Simulation summary

Task: estimate the LDA result for Tl2HSCl (P4mm) (remark: doubtful: differences from other cells or methods may come from unequal k-meshes, smearings or other settings).
Answer: average ε_∞ 7.103

Task: estimate the GGA-PBEsol result for spinel cadmium aluminate.
Answer: average ε_∞ 3.750, n_∞ (orientational average) 1.936 and birefringence Δn (n_e − n_o) 0.000

Q: What does GGA-PBEsol give for Ba2SrO3 (Cmcm)?
A: The average ε_∞ is 4.493 and the n_∞ (orientational average) is 2.120.

Task: estimate the GGA-PBEsol result for brownmillerite Sr2In2O5 (uniaxial ε_[100] = +1.6%, ε_⊥ = 0) (remark: doubtful).
Answer: average ε_∞ 4.337 and n_∞ (orientational average) 2.083

Q: What does r2SCAN+D3(BJ) give for Ca2RuH6 (Fm-3m)?
A: The average ε_∞ is 4.350, the n_∞ (orientational average) is 2.086 and the birefringence Δn (n_e − n_o) is 0.000.

Task: estimate the AM05 result for RbLiGeF6 (P312).
Answer: average ε_∞ 1.911, n_∞ (orientational average) 1.382 and birefringence Δn (n_e − n_o) -0.004

Q: What does AK13 give for BiSbV2O8 (P2)?
A: The average ε_∞ is 4.148 and the n_∞ (orientational average) is 2.037.

Q: What does r2SCAN+D3(BJ) give for NaAg2ScCl6 (R-3) (uniaxial ε_[1-100] = +2%, ε_⊥ = 0)?
A: The average ε_∞ is 3.399 and the n_∞ (orientational average) is 1.844.